| formula | space group | system | theory | calculated widest gap near the Fermi level [eV] | calculated gap between filled and empty levels [eV] |
|---|---|---|---|---|---|
| stannite-type silver zinc tin sulfide | - | Se-on-S substitution (Se_S), substitution level 1/16 | HSE06 | 1.306 | 1.306 |
| tetragonal ordered Mg0.625Cd0.375S | P-4, no. 81 | neutral Mg-on-Cd antisite (Mg_Cd) (site 2 of 2), 32-atom supercell | SCAN | 3.027 | 3.027 |